Computed values

surface-hydroxylated m-HfO2(-111) (2.3 OH_t and 2.3 OH_br per nm²), surface Hf atom (bonded to 6 O, and to F of the adsorbate; 1.6 Å below the adsorbate-free surface's top heavy atom; one of 2 alike) beside intact adsorbed WF6, surface concentration Γ = 0.76 nm⁻² by r²SCAN+rVV10 -> shortest Hf–O bond length 2.01 Å, longest Hf-O bond distance 2.26 Å, bond length between surface Hf and adsorbate F 2.09 Å